Computed values

| crystal | space group | system | method | result |
|---|---|---|---|---|
| Al5Sb3Se3 | Pmm2 | - | r²SCAN+D4 | mean electron effective mass 0.26 electron masses |
| C2H12F6N6Ti | C2/m, monoclinic | - | SevenNet-0+D3(BJ) (machine-learned potential) | bulk modulus 22 GPa |
| orthorhombic MgSiN2 | Pna21 | -0.8% uniaxial strain along [001] | TASK | mean electron effective mass 0.38 electron masses |
| AuCu2GaS4 | Fmm2, orthorhombic | - | DFT (r2SCAN) | lattice constant a 7.643 Å; lattice constant b 7.645 Å; lattice constant c 10.46 Å; density 5.675 g/cm³; mean distance to the nearest neighbour 2.294 Å |